Within vdW-DF, a neutral Se vacancy (site 2 of 3) in Mo4S3Se3Te2 (space group Pm) (24-atom cell, from the pure elements) (remark: doubtful: it includes the strain energy of another functional's geometry) is found to have an energy of formation of 2.35 eV.